{"compound": "Si vacancy defect near the (110) Si/SiO2 interface", "system": "4.7 Å into the Si from interface 1, Si coordination 4", "method": "HISS", "remark": "one site in one model; a nearby site is lower; a lower state of another sort isn't counted; the same calculation in HSE06 missed its lab check", "ε(+1/0) − E_VBM, Si [eV]": 0.13}
{"compound": "H interstitial close to the Si(001)/Si3N4 interface", "system": "0.3 Å into the Si from interface 2, bonded to 1 N at charge +1, bonded to 1 N at charge -1", "method": "HISS", "remark": "one site in one model; the H stays a proton, with its electrons on the stack's own atoms; the same calculation in HSE06 missed its lab check", "ε(+1/0) − E_VBM, Si [eV]": 0.96}
{"compound": "near-interface trivalent silicon (two Si back bonds, one O back bond), HfSiO4 on Si(001)", "system": "0.6 Å deep in Si, interface 2, bottom Si(001)/HfSiO4 interface", "method": "HSE06 hybrid DFT", "remark": "one site in one model; one charge is only metastable; a nearby site is lower; a lower state of another sort isn't counted; this method failed its lab check", "ε(0/-1) − E_VBM, Si [eV]": 1.14, "Ec − E(0/-1), Si [eV]": -0.02, "E(0/-1) − EV, with EV of amorphous HfSiO4 [eV]": 4.47, "thermodynamic transition level (0/-1), energy below the conduction band minimum of amorphous HfSiO4 [eV]": 1.43}